When zinc blende AlN with Li on 4.17% of the cation sites and Si on 8.33% of the cation sites (stress-free, one quasi-random Al42Si4Li2N48 cell) is calculated with DFT-r2SCAN (remark: not checked against measurements), the relative energy with respect to the wurtzite phase is 75.9 meV per formula unit. We ran DFT-PBEsol on sodium and yttrium co-doped ZnO, rocksalt phase, at 4.17% and 4.17% of the cation sites, respectively (zero external stress, random alloy modelled by one Zn₄₄Na₂Y₂O₄₈ SQS) (remark: the same calculation in r2SCAN+rVV10 missed its lab check) and found that its relative energy with respect to the wurtzite phase is 168.7 meV per formula unit. We ran DFT (LDA) on zinc blende GaN with Be on 8.33% of the cation sites and Sn on 8.33% of the cation sites (stress-free, one quasi-random Ga40Be4Sn4N48 cell) (remark: not checked against measurements) and found that its relative energy with respect to the wurtzite phase is -7.1 meV per formula unit. When (Zn, Si) co-doped layered hexagonal Al₀.₆₇Sc₀.₃₃N with 8.33% Zn and 8.33% Si on the cation sites, layers held flat (zero external stress, random alloy modelled by one Al₂₄Sc₁₆Si₄Zn₄N₄₈ SQS) is calculated with HSE06 on r2SCAN+rVV10 geometries (remark: not checked against measurements), the relative energy with respect to the wurtzite phase is 113.3 meV per formula unit.